Calculated properties

Calculations on W(110) slab, initially bare, with S surface coverage of 7.1 atoms per square nanometre (surface unit cell of 0.85 nm²) with r2SCAN+rVV10 yield a mean net atomic charge (Bader) before modification, surface W that gains 2 added S neighbors of -0.07 e, a ⟨q_Bader⟩ after modification, surface W coordinated by 2 added S of 0.42 e, a pre-modification average W–W back-bond distance (bonds that remain unbroken) at surface W sites that bind 2 added S of 2.717 Å and a mean W–W back-bond length after modification, intact back bonds of surface W bonded to 2 added S of 2.743 Å.
With r2SCAN+rVV10, we obtain for Cl/CoSi₂(111) (Si-Co-Si trilayer termination) at 0.9 Cl nm⁻², from the clean surface (surface unit cell of 1.10 nm²) a mean net atomic charge (Bader) before modification, surface Si that gains 1 added Cl neighbors of 0.41 e, a ⟨q_Bader⟩ after modification, surface Si coordinated by 1 added Cl of 0.90 e, an average initial length of the Si–Co back bonds left unbroken by the modification, for surface Si atoms that bond to 1 added Cl of 2.264 Å and an average length of the unbroken Si–Co back bonds after surface modification, for surface Si atoms with 1 added Cl attached of 2.259 Å.